Calculated properties

[HSE06] monoclinic HfO₂, point defect Hfᵢ, charge +1, spin 1/2, about C1 symmetry, nucleus: Hf with 7 O at 2.04 to 2.25 Å, 5.26 Å from the atom with the most spin (remark: hardly checked against measurements for such a metal; the orbital term is left out, and may be large; the isotropic part lacks core polarization): isotropic ¹⁷⁷Hf hyperfine coupling a = 13.3 MHz, axial ¹⁷⁷Hf hyperfine coupling b (A∥ = a + 2b) = 0.48 MHz